First-principles data

Within HSE06 on r²SCAN geometries, a Zn atom (neighbours O at 1.96, 2.09 and 2.18 Å; H at 1.54 Å; nearest metal Ga at 3.07 Å; 1.54 Å from the defect) at interstitial H (charge -1; as H on metal; nearest metals Zn at 1.5 Å, Ga at 2.5 Å, Ga at 2.7 Å, In at 2.9 Å and Ga at 3.0 Å) in a-InGaZnO4 cooled at a rate of 3 × 10¹² K/s (remark: such values missed their lab check; a learned potential made the glass; usually not the lowest form at this charge; includes a lasting rearrangement of the glass) is found to have a C_Q(⁶⁷Zn) of -37.5 MHz and an asymmetry ηQ of the quadrupole coupling tensor of 0.65.

A Zn atom (bonded to 4 O; 3.34 Å from the defect) at interstitial H (charge -1; as H on metal; nearest metals Zn at 1.6 Å, Zn at 1.8 Å, Zn at 1.9 Å, Zn at 3.3 Å and Zn at 3.4 Å) in amorphous Ga-Zn-O with Ga:Zn = 1:5 was studied in LAK on r²SCAN geometries (remark: such values missed their lab check; a learned potential made the glass; usually not the lowest form at this charge), where its C_Q(⁶⁷Zn) equals 26.7 MHz.

A Zn atom (bonded to 4 O; 3.81 Å from the defect) at interstitial H (charge -1; as a hydroxyl; nearest metals Zn at 2.5 Å, In at 2.5 Å, Zn at 2.6 Å, Zn at 2.6 Å and In at 2.7 Å) in a-InGaZnO (In:Ga:Zn = 1:1:4) was studied in HSE06 on r²SCAN geometries (remark: such values missed their lab check; a learned potential made the glass; it may ionize in a larger cell; metals trap two of the electrons, and in HSE06 such forms are almost never as stable as charge +1; includes a lasting rearrangement of the glass), where its C_Q(⁶⁷Zn) equals -26.2 MHz.

Within HSE06 on r²SCAN geometries, a Zn atom (neighbours O at 1.91, 1.94, 1.96 and 2.15 Å; nearest metal Ga at 2.90 Å; 3.14 Å from the defect) at an O vacancy (charge +2; the missing O was bonded to 3 Ga; nearest metals Ga at 2.0 Å, Ga at 2.1 Å, Ga at 2.2 Å, Zn at 2.7 Å and Zn at 3.1 Å) in a-InGaZnO (In:Ga:Zn = 1:2:1) (remark: such values missed their lab check; a learned potential made the glass) is found to have a C_Q(⁶⁷Zn) of 27.8 MHz and an asymmetry ηQ of the quadrupole coupling tensor of 0.61.